Computed values

According to r2SCAN+D3(BJ), CuAlTe2 [#6] has an a of 4.089 Å, a b-axis length of 4.080 Å, a cell parameter along the c axis of 6.275 Å, a theoretical density of 5.484 g/cm3, a ⟨d_NN⟩ of 2.630 Å and a conventional unit cell angle β of 90.90 °. When CuAlTe2 (chalcopyrite, I-42d) is measured, the density is 5.5 g/cm³.
According to r2SCAN+SOC, a Zn substitutional on Ga (Zn(Ga)) (site 1 of 3) in Ca3Ga5 [#11] (1-in-20 replacement) (remark: doubtful: it includes the strain energy of another functional's geometry) has a ΔE_sub of 0.57 eV.
At the r2SCAN level, a neutral Nb vacancy (site 5 of 5) in Nb14WFe [P4/mmm] (32-atom cell, from the pure elements) shows a defect formation enthalpy ΔH_f of 2.47 eV.
At the PBEsol level, a Ge substitutional on Si (Ge(Si)) (site 5 of 5) in HfCo2NiSi5 [#156] (1-in-20 replacement) shows an electronic DOS in a window of about ±0.4 eV centered on the Fermi energy of 0.382 states/eV per atom.
At the PBEsol+DMFT level, the (100) surface of CrN [#87] (11.2 Å thick) shows a maximum PM-phase persistent d-shell moment of 2.307 μ_B and a largest instantaneous d-electron local moment of 2.809 μ_B.
According to r2SCAN, a K substitutional on Zr (K(Zr)) in orthorhombic CaZrO3 [#62] (1-in-8 replacement) has a ΔE_sub of 13.67 eV.
At the LDA level, Pd substituting for Ta in LaTaO4 [Cmc21] (25% Pd) shows a net spin magnetisation per cell of 1 μ_B.
At the LDA level, a neutral S vacancy (site 4 of 4) in Pb3SnS4 [Pm] (32-atom cell, from the pure elements) (remark: doubtful: it includes the strain energy of another functional's geometry) shows a defect formation enthalpy ΔH_f of 2.46 eV.
According to PBEsol, the (110) surface of HoVO4 [I41/amd] (5.0 Å film) has a maximum site-projected spin moment of 3.831 μ_B.
According to rSCAN, a neutral Se interstitial (Se(i)) in spinel MgSc2Se4 (28-atom supercell, elemental reference states) (remark: doubtful: it includes the strain energy of another functional's geometry) has a defect formation enthalpy ΔH_f of 1.37 eV.
At the HSE12 level, the (100) surface of Na2ZnPH [#11] (12.0 Å thick) (remark: doubtful: it includes the strain energy of another functional's geometry) shows a γ_surf of 0.28 J/m².
At the HSE06+D3 level, In2TeSe [#164] shows a computed VBM–CBM gap of 0.97 eV.
At the SevenNet-0 (machine-learned potential) level, SnIrPtO6 [Cm] (remark: doubtful: it includes the strain energy of another functional's geometry) shows an E_f of -0.84 eV per atom.
At the optB88-vdW level, the (10-10) surface of Zr6VGa2 [#189] (13.0 Å thick) shows a computed VBM–CBM gap of 0.00 eV.
At the HLE16 level, Nb2Co2GaSb [#122] (remark: doubtful: the gap is so narrow that the bands may be inverted) shows a CBM effective mass of 0.17 m_e.
According to PET-OMat-S+D3(BJ) (machine-learned potential), Mg2Ge2SbAs3 [#5] has an E_f of -0.15 eV per atom.